Ba₄Mg₂PdAuSn₄ (Imm2) / PBEsol / theoretical band gap Eg: 0.00 eV
LiSr₂CuO₄ (P4/mmm) / HSE03+SOC / effective mass of electrons: 1.16 mₑ
HfTiSe₂Te₂ (P2/m) / r2SCAN+rVV10 / density of states within about 0.2 eV of the Fermi energy: 0.220 states/eV per atom
YIn₂SbTe₆ (Pm) / rVV10 (remark: without LO-TO splitting) / maximum zone-center phonon frequency (no LO-TO splitting): 167 cm^-1